Calculated properties

CH3 adsorbed on Si-terminated tetragonal MoSi2(112) precovered with 3.6 (Cp) per nm², slab area 1.65 × 10⁻¹⁴ cm² per cell | optB88-vdW//rev-vdW-DF2 (remark: the same calculation in rev-vdW-DF2 missed its lab check on clean surfaces; the search may have missed a lower arrangement of the layer; the clean surface's cell may differ in width) | change in E_ads with respect to the pristine surface (positive = less strongly bound) 0.50 eV
Cl-precovered Mo(110) (8.9 Cl per nm²) with adsorbed CH3CH2OH, slab area 1.12 × 10⁻¹⁴ cm² per cell | r2SCAN+rVV10//rev-vdW-DF2 (remark: the same calculation in rev-vdW-DF2 missed its lab check on clean surfaces; it binds differently on the clean surface) | change in E_ads with respect to the pristine surface (positive = less strongly bound) 0.76 eV
CH3O adsorbed on Rh(211) precovered with 1.7 (EtCp) per nm², 1.78 nm² cell | RPBE//rev-vdW-DF2 (remark: the same calculation in rev-vdW-DF2 missed its lab check on clean surfaces; the clean surface's cell may differ in width) | change in E_ads with respect to the pristine surface (positive = less strongly bound) 0.07 eV
adsorbed SiH2Cl2 on Si-terminated NbSi2(10-12) carrying 9.1 pre-adsorbed Cl per nm², slab area 1.53 × 10⁻¹⁴ cm² per cell | r2SCAN+rVV10//rev-vdW-DF2 (remark: the same calculation in rev-vdW-DF2 missed its lab check on clean surfaces; the surface itself rearranges; the layer rearranges into a lower form than its reference; an adsorbed state may be short-lived; it may split as it lands; the layer has a lower arrangement that the search missed; the search may have missed a lower arrangement of the layer; may include a further rebuilding of the surface; it binds differently on the clean surface) | change in E_ads with respect to the pristine surface (positive = less strongly bound) 0.57 eV
SiH3CH3 adsorbate on CoSi2(111) (Si termination) precovered with acetylacetonate at 3.4 nm⁻², 1.49 nm² cell, acac: acetylacetonate | RPBE//rev-vdW-DF2 (remark: the same calculation in rev-vdW-DF2 missed its lab check on clean surfaces; the surface itself rearranges; the layer has a lower arrangement that the search missed; the clean surface's cell may differ in width) | change in E_ads with respect to the pristine surface (positive = less strongly bound) 0.09 eV
Ti(CH3)Cl3* on Al-terminated Al3Ti(110) precovered by C2H5* at 5.7 nm⁻², slab area 1.4 × 10⁻¹⁴ cm² per cell | rev-vdW-DF2 (remark: this method missed its lab check on clean surfaces; an adsorbed state may be short-lived; it binds differently on the clean surface) | change in E_ads with respect to the pristine surface (positive = less strongly bound) 1.88 eV
H2 adsorbed at Ru(0001) with 1.9 nm⁻² of pre-adsorbed Me-amd, 1.59 nm² cell, Me-amd: N,N'-dimethylacetamidinate | r2SCAN+rVV10//rev-vdW-DF2 (remark: the same calculation in rev-vdW-DF2 missed its lab check on clean surfaces; it may split as it lands; the clean surface's cell may differ in width) | change in E_ads with respect to the pristine surface (positive = less strongly bound) 0.04 eV
Si3H8 adsorbed on Si-terminated Mo3Si(110) precovered with 14.8 F per nm², 1.35 nm² cell | rev-vdW-DF2 (remark: this method missed its lab check on clean surfaces; the surface itself rearranges; the layer rearranges into a lower form than its reference; it may split as it lands; may include a further rebuilding of the surface; it binds differently on the clean surface) | change in E_ads with respect to the pristine surface (positive = less strongly bound) 1.77 eV
IrF6 adsorbed on Si-terminated IrSi(011) (axes b < a < c) precovered with 19.1 Ir per nm², 1.57 nm² cell | RPBE//rev-vdW-DF2 (remark: the same calculation in rev-vdW-DF2 missed its lab check on clean surfaces; it may split as it lands; it binds differently on the clean surface) | change in E_ads with respect to the pristine surface (positive = less strongly bound) 2.46 eV
Si3H8 adsorbed on Ni-terminated δ-Ni2Si(100) (axes b < a < c) precovered with 13.4 Si per nm², slab area 1.05 × 10⁻¹⁴ cm² per cell | RPBE//rev-vdW-DF2 (remark: the same calculation in rev-vdW-DF2 missed its lab check on clean surfaces; an adsorbate has partly split; it may split as it lands; it binds differently on the clean surface) | change in E_ads with respect to the pristine surface (positive = less strongly bound) 2.56 eV
SiH3N(CH3)2 adsorbed on Ni/Si-terminated NiSi(111) precovered with 2.6 PF3 per nm², 1.16 nm² cell | rev-vdW-DF2 (remark: this method missed its lab check on clean surfaces; the layer rearranges into a higher form than its reference, and a lower one may exist; an adsorbed state may be short-lived; it may split as it lands; it binds differently on the clean surface) | change in E_ads with respect to the pristine surface (positive = less strongly bound) 0.02 eV
TaI5 adsorbed on Al-terminated Al3Ta(110) precovered with 17.2 Al per nm², 1.4 nm² cell | optB88-vdW//rev-vdW-DF2 (remark: the same calculation in rev-vdW-DF2 missed its lab check on clean surfaces; the surface itself rearranges; an adsorbed state may be short-lived) | change in E_ads with respect to the pristine surface (positive = less strongly bound) 0.33 eV
adsorbed SiCl4 on iPr-amd-precovered (1.3 nm⁻²) Co/Si-terminated CoSi(100), 1.56 nm² cell, iPr-amd: N,N'-diisopropylacetamidinate | optB88-vdW//rev-vdW-DF2 (remark: the same calculation in rev-vdW-DF2 missed its lab check on clean surfaces; the clean surface's cell may differ in width) | change in E_ads with respect to the pristine surface (positive = less strongly bound) 0.05 eV
Al(CH3CH(CH2)CH3)3 adsorbed on Al-terminated RuAl(100) precovered with 1.9 tmm per nm², 1.61 nm² cell, tmm: trimethylenemethane | optB88-vdW//rev-vdW-DF2 (remark: the same calculation in rev-vdW-DF2 missed its lab check on clean surfaces; it binds differently on the clean surface) | change in E_ads with respect to the pristine surface (positive = less strongly bound) 0.56 eV
WO2Cl2 adsorbed on (112)-oriented, Si-terminated tetragonal WSi2 after prior adsorption of 8.0 Cl atoms/nm², slab area 1.24 × 10⁻¹⁴ cm² per cell | optB88-vdW//rev-vdW-DF2 (remark: the same calculation in rev-vdW-DF2 missed its lab check on clean surfaces; the surface itself rearranges; the layer rearranges into a higher form than its reference, and a lower one may exist; an adsorbed state may be short-lived; it may split as it lands; the layer has a lower arrangement that the search missed; may include a further rebuilding of the surface) | change in E_ads with respect to the pristine surface (positive = less strongly bound) 2.38 eV
SiH2I2 adsorbed on a PtSi(011) slab (axes b < a < c), Si-terminated and precovered with 10.1 F per nm², slab area 1.58 × 10⁻¹⁴ cm² per cell | optB88-vdW//rev-vdW-DF2 (remark: the same calculation in rev-vdW-DF2 missed its lab check on clean surfaces; the surface itself rearranges; the layer rearranges into a lower form than its reference; an adsorbed state may be short-lived; it may split as it lands; the layer has a lower arrangement that the search missed; may include a further rebuilding of the surface; it binds differently on the clean surface) | change in E_ads with respect to the pristine surface (positive = less strongly bound) 0.10 eV